Pd3Pt2AuIn6 in Immm by PBEsol (remark: doubtful) => mixing enthalpy with respect to Fm-3m PdPtIn2 and Fm-3m PdAuIn2 -1.277 meV/atom